{"formula": "diamond-cubic Ge", "sg": "Fd-3m", "case": "Ga on Ge's site next to a vacancy of Ge, at the measured lattice, charge -1, atom: Ge with 1 Ga at 2.42 Å and 3 Ge at 2.44 to 2.47 Å, 2.4 Å from the defect", "xc": "DFT-r2SCAN", "remark": "the ground state's spin is unsure", "ground-state q_Bader(Ge) [e]": -0.11, "defect-induced change in the Bader charge on germanium [e]": -0.11}